tetragonal Ta$_{2}$Si (I4/mcm), Si-rich by 0.2 at.% | r2SCAN + dilute-defect thermodynamics (remark: this method missed its lab check on diffusion in compounds; a lower path may exist) | E$_{a}$ = E$_{f}$ + E$_{m}$ for diffusion along [001] mediated by Si antisite-vacancy pairs at 300 °C, effective value: 4.45 eV